First-principles data

When MoO2Br2* + SiCl3* → MoO2Br* + SiBrCl3* on Mo5Si3(110) (Si termination) is calculated with harmonic transition-state theory on RPBE//rev-vdW-DF2 (remark: only an estimate, as no saddle converged), the log10 of the forward rate constant in s⁻¹ (200 °C, per site at unit coverages) is -4.0, the log10 of the forward rate constant in s⁻¹ (300 °C, per site at unit coverages) is -0.9, the log10 of the forward rate constant in s⁻¹ (400 °C, per site at unit coverages) is 1.3 and the log10 of the backward rate constant in s⁻¹ (300 °C, per site at unit coverages) is 0.5.

We ran harmonic transition-state theory on optB88-vdW//rev-vdW-DF2 on the conversion of adsorbed Hf(NH2)F and adsorbed hydrogen into adsorbed Hf(NH2) and adsorbed HF on Hf/N-terminated HfN(100) (remark: the same calculation in rev-vdW-DF2 missed its lab check on barriers; freeing the products takes more than this barrier; the path's real top is probably higher; only an estimate, as no saddle converged; a reactant or product has no intact minimum) and found that its log10 of the forward rate constant in s⁻¹ (200 °C, per site at unit coverages) is -20.5, its log10 of the forward rate constant in s⁻¹ (300 °C, per site at unit coverages) is -14.4 and its log10 of the forward rate constant in s⁻¹ (400 °C, per site at unit coverages) is -10.1.

We ran harmonic transition-state theory on RPBE//rev-vdW-DF2 on the reaction Ir(C2H4)2(acac)* → Ir(C2H4)2* + acac* on Ir(211) precovered with 2.2 Si per nm² (1.82 nm² cell, acac: acetylacetonate) (remark: an adsorbed state may be short-lived; may be too fast, as any rise to the separated fragments isn't counted) and found that its log10 of the forward rate constant in s⁻¹ (200 °C) is 10.7, its log10 of the forward rate constant in s⁻¹ (300 °C) is 11.1 and its log10 of the forward rate constant in s⁻¹ (400 °C) is 11.4.

When the reaction Al(CH3)2Cl* → Al(CH3)Cl* + CH3* on Al-terminated RuAl(100) precovered with 1.9 tmm per nm² (1.07 nm² cell, tmm: trimethylenemethane) is calculated with harmonic transition-state theory on optB88-vdW//rev-vdW-DF2 (remark: the same calculation in rev-vdW-DF2 missed its lab check on clean surfaces' barriers; the barrier may be too high, as the path starts above the reactants' lowest state; no saddle, and the path may rise further; may be too fast, as any rise to the separated fragments isn't counted), the log10 of the forward rate constant in s⁻¹ (200 °C) is 1.6, the log10 of the forward rate constant in s⁻¹ (300 °C) is 3.5, the log10 of the forward rate constant in s⁻¹ (400 °C) is 4.7 and the log10 of the reaction probability per collision from the gas (300 °C, if the layer doesn't block it) is -0.2.

We ran harmonic transition-state theory on r2SCAN+rVV10//rev-vdW-DF2 on CHCO(a) → CHC(a) + O(a) on the Rh(100) facet (remark: the same calculation in rev-vdW-DF2 missed its lab check on barriers) and found that its log10 of the forward rate constant in s⁻¹ (200 °C) is -5.9, its log10 of the forward rate constant in s⁻¹ (300 °C) is -2.7, its log10 of the forward rate constant in s⁻¹ (400 °C) is -0.4 and its log10 of the backward rate constant in s⁻¹ (300 °C, per site at unit coverages) is -5.7.

When the reaction CoH(tmeda)Cl* → Co(tmeda)Cl* + H* on Co(0001) (tmeda: tetramethylethylenediamine) is calculated with harmonic transition-state theory on RPBE//rev-vdW-DF2 (remark: only an estimate, as no saddle converged), the log10 of the forward rate constant in s⁻¹ (200 °C) is 6.0, the log10 of the forward rate constant in s⁻¹ (300 °C) is 7.2 and the log10 of the forward rate constant in s⁻¹ (400 °C) is 8.0.

We ran harmonic transition-state theory on optB88-vdW//rev-vdW-DF2 on the reaction AlH(Me-amd)* → Al(Me-amd)* + H* on Al-terminated NiAl(100) (Me-amd: N,N'-dimethylacetamidinate) (remark: the same calculation in rev-vdW-DF2 missed its lab check on barriers) and found that its log10 of the forward rate constant in s⁻¹ (200 °C) is 4.4, its log10 of the forward rate constant in s⁻¹ (300 °C) is 5.9, its log10 of the forward rate constant in s⁻¹ (400 °C) is 7.0 and its log10 of the backward rate constant in s⁻¹ (300 °C, per site at unit coverages) is 5.3.

When decomposition of adsorbed SiFCH3 to adsorbed CH3 and adsorbed SiF on Co/Si-terminated CoSi2(110) is calculated with harmonic transition-state theory on r2SCAN+rVV10//rev-vdW-DF2 (remark: the same calculation in rev-vdW-DF2 missed its lab check on barriers), the log10 of the forward rate constant in s⁻¹ (200 °C) is 2.3, the log10 of the forward rate constant in s⁻¹ (300 °C) is 4.0, the log10 of the forward rate constant in s⁻¹ (400 °C) is 5.3 and the log10 of the backward rate constant in s⁻¹ (300 °C, per site at unit coverages) is 1.9.